First-principles data

ωB97M-V//ωB97X-D3(BJ) run on gas-phase ligand-exchange reaction SnCl4 + SiH2I2 → SnCl3I + SiH2ClI (remark: not checked against measurements) finished: reaction enthalpy ΔHr (298 K) = -36.8 kJ mol⁻¹, reaction free energy ΔG at 100 °C and 1 bar = -42.5 kJ mol⁻¹, reaction free energy ΔG at 200 °C and 1 bar = -43.9 kJ mol⁻¹, reaction free energy ΔG at 300 °C and 1 bar = -45.2 kJ mol⁻¹, reaction free energy ΔG at 400 °C and 1 bar = -46.6 kJ mol⁻¹
rev-vdW-DF2 run on Al(acac) adsorbed on Ir(111), acac: acetylacetonate (remark: this method missed its lab check) finished: ΔEf [Al(s), CH4(g), H2O(g), H2(g) reference] = 1.46 eV
DFT (r2SCAN) run on amorphous In-Ga-Zn oxide (In:Ga:Zn = 1:3:2), Ga atom (neighbours O at 1.83, 1.88, 1.95 and 2.07 Å; nearest metal Ga at 2.99 Å; 1.67 Å from the defect) at an O vacancy (charge +1; the missing O was bonded to 3 Ga; nearest metals Ga at 1.7 Å, Ga at 1.7 Å, Zn at 3.1 Å, Ga at 3.3 Å and Zn at 3.3 Å) (remark: not checked against measurements; a learned potential made the glass; this method's Ga and In couplings were 30 to 70% too small in two measured radicals; the isotropic part lacks core polarization; this form is never the stable one in HSE06) finished: isotropic ⁶⁹Ga hyperfine interaction A_iso = 285 MHz, ⁶⁹Ga hyperfine tensor principal component with the smallest absolute value = 259 MHz, principal ⁶⁹Ga hyperfine coupling constant of intermediate magnitude = 261 MHz, ⁶⁹Ga HFC tensor principal value of greatest magnitude = 334 MHz
ωB97X-D3(BJ) run on gaseous MoO2(CH3O)Cl finished: μ_tot = 3.64 D
PBEsol on HSE06 geometries run on wurtzite AlN (P63mc, No. 186), phosphorus dopant on a nitrogen site, charge +1, spin 1/2, about C3v symmetry, nucleus: Al with 4 N at 1.88 to 1.90 Å, 3.63 Å from the atom with the most spin, mean of 6 alike finished: ²⁷Al quadrupolar coupling constant = -1.93 MHz, N↑ − N↓ in the atom's Voronoi cell = 0.000 electrons
HSE06 ΔSCF on r2SCAN+rVV10 geometries run on α-cristobalite SiO2(101) slab with single (Q3) silanols at a coverage of 4.9 nm⁻², surface O atom (bonded to H and Si, and to Y of the adsorbate; 0.1 Å above the adsorbate-free surface's top heavy atom) beside intact adsorbed Y(MeCp)3, adsorbed at a surface density of 0.61 × 10¹⁴ per cm² (remark: its lab check passed, but had no case like this) finished: oxygen 1s ionisation energy referred to the adsorbate-free surface's vacuum level after calibration against a single measured line = 538.62 eV, ΔEB(O 1s) relative to the substrate line = 0.67 eV
PBE0-D3(BJ)//ωB97X-D3(BJ) run on gas-phase ion-pair formation e⁻ + C5F10O → (CF3)2CFCO⁻ (as loosely held pieces) + CF3⁺ + e⁻, parent molecule: perfluoro(3-methyl-2-butanone) (remark: not checked against measurements) finished: 0 K thermochemical threshold energy = 10.10 eV
B2GP-PLYP-D3(BJ)//ωB97X-D3(BJ) run on gaseous CoClBr, name: bromochlorocobalt (remark: not checked against measurements) finished: vertical ionization potential = 10.74 eV, first adiabatic ionization energy = 10.71 eV, vertical electron affinity = 2.78 eV, electron affinity (adiabatic) = 2.81 eV, E(neutral) − E(anion) at the anion's equilibrium geometry = 2.91 eV
DFT (r2SCAN) run on amorphous InGaZnO4 of low density (5.53 g/cm³), O atom (bonded to 1 Ga and 3 Zn; 3.87 Å from the defect) at an O vacancy (charge +2; the missing O was bonded to 2 Ga and 2 Zn; nearest metals Zn at 2.1 Å, Ga at 2.3 Å, Ga at 2.4 Å, Zn at 2.4 Å and Ga at 2.9 Å) (remark: not checked against measurements; a learned potential made the glass; without the cell's charged background, about 0.2 eV higher per unit of positive charge; with the core hole its sign may differ) finished: initial-state O 1s core-level shift (CLS) from the mean O binding energy in the defect-free film = 0.47 eV, defect-induced initial-state shift in the O 1s binding energy of the same atom = 0.00 eV
PBEsol on r2SCAN geometries run on an extra Sb atom in amorphous W2N, relaxed from the largest voids, mean over sites (remark: the same calculation in r2SCAN missed its lab check; a learned potential made the glass; other atoms move most in some hops; the glass settled further at some sites; single hops understate the barrier to diffusion) finished: minimum single-hop barrier = 2.69 eV, dissolution energy at the saddle point of the lowest-barrier hop, relative to bulk Sb = 2.77 eV
rev-vdW-DF2//r2SCAN+rVV10 run on clean Si(001)-2x1, one subsurface P just under the site, reaction BH3(g) → BH2* + H* (dissociative adsorption) at the two atoms of one dimer (bare Si and bare Si), surface supercell of 2.36 nm² (remark: not checked against measurements) finished: energy of the product relative to the separated reactants = -1.91 eV
DFT (r2SCAN) run on Mo self-diffusion along the Σ9 (114)[1-10] symmetric tilt grain boundary in bcc Mo (remark: this method missed its lab check) finished: Q = E_f + Em along [1-10] (E_f = 0 if no defect must form) = 2.10 eV, Q = E_f + Em along [22-1] (E_f = 0 if no defect must form) = 2.39 eV, activation energy difference relative to bulk diffusion, along the easiest direction = -2.32 eV
r2SCAN-D4//PBE0-D3(BJ) run on gas-phase reaction Ba(iPr-amd)2 → Ba(iPr-amd) + iPr-amd, iPr-amd: N,N'-diisopropylacetamidinato (remark: not checked against measurements) finished: BDE at 298 K = 366.5 kJ mol⁻¹
r2SCAN+rVV10 run on clean tungsten (110) surface, reaction HfCp(OMe)3 → C8H13HfO3* + H* (by C-H scission; HfCp(OMe)3 = (cyclopentadienyl)trimethoxohafnium) at a full inhibitor layer of (dimethylamino)trimethylsilane (bound by SiMe3(NMe2) → SiC5H14N* + ½ H2; 2.0 per nm²), supercell area of 1.48 nm² (remark: not checked against measurements; the inhibitors move aside, over an unknown barrier) finished: transition-state energy referenced to the reactants at infinite separation = 0.37 eV, Ea from the adsorbed state = 1.07 eV, ΔETS, inhibited minus uninhibited surface, each at its best site = 3.67 eV, reaction energy to the adsorbed products, relative to the separated reactants = -1.06 eV
DFT (LDA) run on SrTiO3–BaZrO3 perovskite superlattice with (001) orientation, 2 and 2 cation planes in turn, stress-free, space group Pc, pseudocubic axes a ≤ b, single domain at 0 K and fixed strain (remark: the same calculation in r2SCAN+rVV10 missed its lab check; the cell is polar, so this may be a frozen ferroelectric's response; omits the quantum motion that keeps real SrTiO3 non-polar) finished: mean out-of-plane relative permittivity over a field sweep of ±1 MV cm⁻¹ = 49.3, polarization induced by 1 MV/cm (normal to the layers, in the stiffer sense) = 4.18 μC/cm², energy density stored at 1 MV/cm (normal to the layers, in the stiffer sense) = 2.07 J/cm³, polarization induced by 1 MV/cm (normal to the layers, in the softer sense) = 4.37 μC/cm², energy density stored at 1 MV/cm (normal to the layers, in the softer sense) = 2.19 J/cm³
DD-PBE0 run on interstitial O in amorphous In-Ga-Zn oxide (In:Ga:Zn = 3:2:1), at a site where it rests at charge 0 as a peroxide ion, with O bonded to Ga at 1.89 Å, Ga at 2.06 Å, and O bonded to Ga at 2.08 Å, In at 2.15 Å, In at 2.34 Å (remark: a learned potential made the glass; not checked against measurements, and a related check on crystals missed; a single hole may be bound too weakly; one site in one model) finished: transition level ε(0/-1) measured down from the CBM = 0.79 eV, transition level ε(-1/-2) measured down from the CBM = 1.26 eV, transition level ε(0/-1) measured from the VBM = 2.60 eV, transition level ε(-1/-2) measured from the VBM = 2.14 eV